First-principles data

Calculations on amorphous Zn22.7Al12.5In9.4O55.5 with DFT (r2SCAN) (remark: a learned potential made the glass) yield a static dielectric constant of 12.544. With hybrid DFT (HSE06), we obtain for the Bi_Hf defect in amorphous HfO2 (mean over sites) (remark: this method failed its lab check; a learned potential made the glass) a (+/−) transition level above the valence band of 1.65 eV and a (+/−) transition level below the conduction band of 3.97 eV. Calculations on amorphous Ta17.8Ba6.2Ge4.9Si3.6O67.6 with r2SCAN+rVV10 (remark: a learned potential made the glass) yield a specific heat capacity in the harmonic approximation at 100 K of 0.150 J/g·K, a specific heat capacity in the harmonic approximation at 150 K of 0.213 J/g·K, a specific heat capacity in the harmonic approximation at 200 K of 0.260 J/g·K, a specific heat capacity in the harmonic approximation at 250 K of 0.297 J/g·K, a specific heat capacity in the harmonic approximation at 300 K of 0.326 J/g·K and a specific heat capacity in the harmonic approximation at 400 K of 0.365 J/g·K. Calculations on V on Zr's site in amorphous ZrSiO4 (mean over sites) with hybrid DFT (HSE06) (remark: this method failed its lab check; a learned potential made the glass) yield a (+/0) donor level above the valence band of 1.87 eV, a (+/0) donor level below the conduction band of 3.70 eV, a (0/−) acceptor level above the valence band of 3.14 eV, a (0/−) acceptor level below the conduction band of 2.43 eV, a (−/2−) double acceptor level above the valence band of 4.97 eV and a (−/2−) double acceptor level below the conduction band of 0.60 eV.